1. reaction Ti(CH3)Cl3* + Si* → Ti(CH3)Cl2* + SiCl* on Si-terminated C54-TiSi2(111): rev-vdW-DF2 (remark: the barrier may be too low, as DFT didn't follow the whole path) TS Ti···Cl distance (bond cleavage) 3.20 Å, r(Cl···Si) of the newly forming bond in the transition structure 2.16 Å, ν_imag of the transition state (magnitude, slab frozen) 56 cm-1, q_Bader(ads) at the TS -0.85 e, ZPE difference between transition state and initial state -0.02 eV
2. surface reaction Ti(NH3)Cl2_ads → Ti(NH3)Cl_ads + Cl_ads on TiN(100), N/Ti termination: rev-vdW-DF2 TS Ti···Cl distance (bond cleavage) 3.35 Å, ν_imag of the transition state (magnitude, slab frozen) 49 cm-1, q_Bader(ads) at the TS -0.03 e, ZPE difference between transition state and initial state -0.02 eV
3. reaction TiCpCl3* + SiI3* → TiCpCl2* + SiClI3* on Si-terminated TiSi(210) (axes b < c < a): rev-vdW-DF2 (remark: a lower path, on which other bonds change too, may exist; a much lower path may exist; further bonds break past the saddle) TS Ti···Cl distance (bond cleavage) 3.10 Å, r(Cl···Si) of the newly forming bond in the transition structure 4.12 Å, ν_imag of the transition state (magnitude, slab frozen) 68 cm-1, q_Bader(ads) at the TS -1.21 e, ZPE difference between transition state and initial state 0.01 eV
4. Ti(CH3)Cl3(ads) + AlH3(ads) → Ti(CH3)Cl2(ads) + AlH3Cl(ads) on Al-terminated γ-TiAl(110): rev-vdW-DF2 TS Ti···Cl distance (bond cleavage) 3.57 Å, r(Cl···Al) of the newly forming bond in the transition structure 2.36 Å, ν_imag of the transition state (magnitude, slab frozen) 123 cm-1, q_Bader(ads) at the TS -2.19 e, ZPE difference between transition state and initial state 0.01 eV